First-principles data

Si40O40N18C10H14 model of amorphous SiOCN with 11 at.% hydrogen, reaction Si-O + H2 → Si-H + H-O of one molecule with one Si-O bond, lowest found in a search over such bonds by rev-vdW-DF2 on r²SCAN+rVV10 geometries (remark: the same calculation in r2SCAN+rVV10 missed its lab check on reaction energies; the glass is a bond-switching model) => reaction energy ΔE referenced to the isolated molecule and the bare glass, negative if favorable 0.19 eV